[DFT (PBEsol)] PtPd3Bi8 in R-3, Ge substituting for Bi (next to 1 Bi and 3 Pd), 1 in 16: DOS near E_F (about ±0.4 eV) = 0.469 states/eV per atom
[HSE06 hybrid DFT] Ca₅Ga₃ intermetallic in No. 69, strontium-for-calcium substitution (Sr_{Ca}) (4-fold site), 1 out of 20 (remark: doubtful: it includes the strain energy of another functional's geometry): substitutional energy = 0.20 eV
[r2SCAN+SOC] La₂Cu₃Ga₄Al intermetallic in No. 115: DOS near E_F (about ±0.4 eV) = 0.424 states/eV per atom
[DFT (PBEsol)] Ba2CaB2Se6 in C2/m (remark: doubtful): electron effective mass m* = 0.84 m_e
[DFT (PBEsol)] Y3RhPd2Sn3 in P31m, Cd substituting for Sn, 1 in 9: substitutional energy = 1.03 eV
[HISS+SOC] Cu2AlBSe4 in I-4, (100) surface, 8.1 Å film (remark: doubtful: the cells may differ in a second way, such as a distortion that only some of them made, so their differences needn't come from the stated change): electron affinity χ = 3.87 eV
[DFT (PBEsol)] MnFe₂PtNi₄ intermetallic in No. 38: ΔE_mix vs. Cmmm Mn₃PtNi₄ and Cmmm Fe₃PtNi₄ = 5.559 meV/atom, Poisson's ratio (Hill) = 0.298, speed of sound (longitudinal, polycrystalline) = 5.622 km s⁻¹, v_t (polycrystal) = 3.016 km s⁻¹, Θ_D (elastic) = 444.1 K
[HSE06 hybrid DFT] gold bismuth telluride AuBiTe in No. 198, (001) facet, 3.4 Å thin film (remark: doubtful: it includes the strain energy of another functional's geometry): surface energy σ = 0.13 J/m^2
[rMS-RPBEl] Pt₇Cu₄ intermetallic in No. 2, (010) facet, 13.8 Å thin film (remark: doubtful: it includes the strain energy of another functional's geometry): surface energy σ = 1.97 J/m^2
[HSE06 hybrid DFT] copper zinc iodide Cu₂ZnI₄ in No. 121, (101) facet, 5.3 Å thin film: E_vac − E_VBM = 6.29 eV
[r2SCAN meta-GGA] dimolybdenum nitride (Mo₂N) in No. 59: cell parameter a = 2.888 Å, lattice parameter b = 4.191 Å, unit-cell parameter c = 5.950 Å, density = 9.495 g/cm³, average distance from each atom to its closest neighbor = 2.117 Å, minimum nearest-neighbour distance = 2.112 Å; vs experimental value: Mo2N (cubic, Fm-3m): density 9.46 g/cm³ (298 K)
[HSE06 hybrid DFT] RuTlF6 in R-3m, (11-20) surface, 11.5 Å film: net spin moment = 0.38 μ_B/atom